Computed values

According to HSE06-D3(BJ)//r2SCAN+rVV10, the reaction Ru(chd)(CO)3 → Ru(chd)(CO)2* + CO (Ru(chd)(CO)3 = tricarbonyl(1,3-cyclohexadiene)ruthenium) on amorphous SiO2 with 4.1 OH per 100 Å² of surface (1.45 nm² cell) (remark: r2SCAN+rVV10 missed its lab check on barriers; a lower path may exist; one patch of a glass that a learned potential made; the slab has a lower form) has a surface reaction barrier starting from the adsorbed state of 1.83 eV and a transition-state energy relative to the separated reactants of 0.79 eV.
At the r2SCAN+rVV10 level, the etch step (*Si)2GeCl2 → the surface without it + GeCl2(g) (GeCl2 leaving; once the site has reacted with 1 Cl2; Ge in place of the reacting Si atom) on Si(100) 2×1 with both atoms of every dimer bearing one Cl (1.18 nm² cell) (remark: this method missed its lab check on barriers; includes the strain of a crowded layer) shows an activation energy E_a of 1.10 eV and a barrier for the reverse step, starting from the adsorbed products of 0.70 eV.